First-principles data

DD-PBE0 on HSE06 geometries run on AlN, Ca_Al–Ca_Al, charge -1, spin 1/2, about Cs symmetry, nucleus: Al with 4 N at 1.84 to 1.89 Å, 1.84 Å from the atom with the most spin, mean of 2 alike finished: quadrupole coupling eQVzz/h of ²⁷Al = 4.35 MHz, net spin on the atom (in its Voronoi cell) = -0.002 electrons